amorphous Si36O75H6 cell representing SiO2 with one OH per six silicon atoms, reaction Si-OH + HBr → Si-Br + H2O of one molecule with one Si-OH bond, one 1.61 Å bond chosen for a low-energy saddle point, first coordination shell 4 O around the attacked Si and 1 H + 1 Si around the leaving O, whose bond angle is 125° by rev-vdW-DF2 on r²SCAN+rVV10 geometries (remark: barely checked against measurements; the glass is a bond-switching model; probably about 0.2 eV too low, to judge by coupled cluster on molecules; the highest of 2 saddles) => ETS (vs. free gas + empty glass) 0.62 eV, ETS − E(lowest state of the molecule beside the bond) 0.71 eV
amorphous hydrogenated silicon with 10 at.% hydrogen content (simulated as H12Si108), reaction Si-H + NH3 → Si-NH2 + H2 of one molecule with one Si-H bond, at one representative 1.5 Å bond, attacked Si with bond lengths Si–H 1.50 Å and Si–Si 2.33, 2.35 and 2.48 Å, leaving H bonded to 1 Si by rev-vdW-DF2 on r²SCAN+rVV10 geometries (remark: barely checked against measurements; a learned potential made the glass; some cells of the glass have a lower form; probably about 0.2 eV too low, to judge by coupled cluster on molecules; the highest of 2 saddles) => ETS (vs. free gas + empty glass) 1.10 eV
TeO2 in non-crystalline form, reaction Te-O + H2O → Te-OH + H-O of one molecule with one Te-O bond, breaking one 2.13 Å bond, chosen for its low saddle-point energy, between an attacked Te with 4 O ligands and a leaving O linking 2 Te at an angle of 112° by r²SCAN+rVV10 (remark: barely checked against measurements; a learned potential made the glass; probably about 0.2 eV too low, to judge by coupled cluster on molecules; a higher saddle may lie on the way) => ETS (vs. free gas + empty glass) 0.05 eV
Y2Si2O7 in non-crystalline form, reaction Y-O + NH3 → Y-NH2 + H-O of one molecule with one Y-O bond, one typical site: 2.37 Å bond, attacked Y with 7 O neighbors, leaving O with 1 Si and 2 Y neighbors, angles to the bond 87° and 129° by PBE0-D3(BJ) on r²SCAN+rVV10 geometries (remark: barely checked against measurements; a learned potential made the glass; other bonds change too; probably about 0.2 eV too low, to judge by coupled cluster on molecules; the search is unsure in glasses with a metal; the attacked bond doesn't fully break) => ETS (vs. free gas + empty glass) 2.28 eV, ETS − E(lowest state of the molecule beside the bond) 0.63 eV